DFT results

According to HSE06 hybrid DFT, V_O–F complex near the a-Al₂O₃/a-SiO₂ interface (d_int = 1.7 Å (in a-SiO₂, from interface #1)) (remark: one site in one model; this method missed its lab check) has an isotropic Si-29 hyperfine coupling constant of the atom with the largest spin density, charge state 0 of -503.8 MHz. At the HISS level, a substitutional lanthanum impurity at the hafnium site in HfO₂ (Pca2₁) (spin state with total moment 1 μB for defect charge 0 and 0 μB for defect charge -1) (remark: the same atoms are lower as another defect) shows a mass-weighted displacement ΔQ between charge states 0 and -1 of 3.29 amu^½ Å and a ΔR_max between charge states 0 and -1 of 0.24 Å. At the HSE06 on r²SCAN geometries level, an H atom (neighbours Zn at 1.70 Å (which has 3 O), In at 2.08 Å (5 O); nearest O at 2.86 and 2.87 Å) at an O vacancy holding one H (charge -1; as H on metal; the missing O was bonded to 2 In and 2 Zn; nearest metals Zn at 1.8 Å, In at 2.3 Å, In at 2.4 Å, Zn at 2.7 Å and Zn at 3.6 Å) in amorphous In-Zn-O with In:Zn = 1:5 (remark: such values missed their lab check, which had only other elements; a learned potential made the glass; it may ionize in a larger cell; metals trap two of the electrons, and in HSE06 such forms are almost never as stable as charge +1) shows a C_Q(²H) of 0.054 MHz and an electric-field-gradient (EFG) asymmetry η of 0.17. According to rev-vdW-DF2, the conversion of adsorbed Al(C₂H₅)₃Cl and adsorbed RuCl₃ into adsorbed Al(C₂H₅)₂Cl and adsorbed Ru(C₂H₅)Cl₃ on Al/Ru-terminated RuAl(110) (remark: this method puts whole depositions too far uphill; a bond is so stretched that an adsorbate may be little more than its pieces) has a ΔE_rxn (species adsorbed separately) of -1.65 eV. At the ωB97M-V/SMD//B3LYP-D4 level, HF-mediated In–N bond scission in the InN model cluster InCl₂(H₂O)-NHIn(OH)₂(H₂O) in water (3 extra explicit H2O, [etchant] = 1 M, incoming ligand coordinates to the metal first) (remark: this method missed its lab check; the metal has fewer neighbors than in many solids, so may react far more easily than its film; the metal may hold too few waters; ωB97M-V's barriers on metals are below measured ones; forms with a further bridge, which can be much lower, were left out) shows an overall free-energy barrier ΔG‡ (25 °C, largest climb from the reactants or any earlier minimum) of 56.9 kJ/mol and a log10 of the Eyring rate constant per bond (s⁻¹) at 25 °C and 1 M etchant of 2.8. According to r²SCAN on r²SCAN+rVV10 geometries, a C atom (in C8H19HfN2O2; bonded to 3 H and N; one of 2 alike) of the adsorbed product of the step O-Hf(NEtMe)3* + AcOH → O-Hf(NEtMe)2(OAc)* + HNEtMe (earlier: Hf(NEtMe)4 binds at O-H and loses NEtMe as HNEtMe) on hydroxylated α-cristobalite SiO₂(101) (single silanols, 4.9 OH/nm²) (adsorbate coverage of 0.61 per nm²) (remark: the product may have lower forms) has an atoms-in-molecules (AIM) charge on C in the ground state of 0.39 e, a net Bader charge of the core-ionized carbon atom, core-hole charge included of -0.76 e and a ΔN_Bader of the adsorbate (core-hole state minus ground state, overestimates charge transfer) of 0.08. At the r²SCAN+rVV10//rev-vdW-DF2 level, the reaction Ni(CH2CHCH2)(Cp)* → Ni(CH2CHCH)(Cp)* + H* on Si-terminated NiSi2(111) precovered with 5.2 CH3 per nm² (1.15 nm² cell) (remark: the same calculation in rev-vdW-DF2 missed its lab check on clean surfaces' barriers; it binds differently on the clean surface) shows a change in transition-state energy from the clean surface, with both energies relative to the gas of 0.99 eV. According to RPBE//rev-vdW-DF2, atomic H adsorbed on Co/Si-terminated CoSi(100) precovered with 0.6 iPr-dad per nm² (1.56 nm² cell, iPr-dad: 1,4-diisopropyl-1,4-diazabutadiene) (remark: the same calculation in rev-vdW-DF2 missed its lab check on clean surfaces) has a H₂(g)-referenced formation energy of -0.14 eV. According to PBE0-D3(BJ)/SMD//B3LYP-D4, the wet chemical oxidation of the Ge-Si bond in SiGe (cluster model GeH₂(SiH₃)-SiH₃) by aqueous H₂O₂ (etchant conc. 1 M, 2 added explicit waters, alternate to the lowest path located, single-step oxidation mechanism) (remark: this method missed its lab check; ωB97M-V's barriers for Ge and SiGe are far above those from measured etch rates) has an overall free-energy barrier ΔG‡ (25 °C, largest climb from the reactants or any earlier minimum) of 129.1 kJ/mol. According to rev-vdW-DF2, the band of the symmetric Rh-O stretch of O bonded to C and three Rh (mixed with the skeletal bend at Rh bonded to O and 9 Rh; one mode per cell) at the reacting site before the step OMe* + H* → MeOH (earlier: MeOH dissociates at a bond to H) on pristine Rh(111) slab (1.0 nm² supercell) has a mean internuclear distance r of the bonds taking part in the stretch of 2.143 Å. According to r2SCAN meta-GGA, an O vacancy with added NH near the interface of amorphous La2O3 on amorphous SiO2 (1.8 Å into the amorphous La2O3 from interface 1) (remark: one site in one model; the defect moves or rebonds away from this site; a lower structure may be missing; not checked against measurements) has a binding energy of NH relative to the free radical (Fermi energy at the centre of the band gap of amorphous La₂O₃, positive if favourable) of 3.10 eV. At the r²SCAN+rVV10 level, La-substituted Pbca HfO₂ (antipolar orthorhombic), La/(all cations) = 6.25%, compensating O vacancy site fraction = 1.56% (coherent with the (001) plane of the polar phase at -2% biaxial strain, in its own most stable orientation, one SQS supercell (Hf₃₀La₂O₆₃)) (remark: not checked against measurements) shows a ΔE vs. polar Pca21 film of -40.0 meV per formula unit.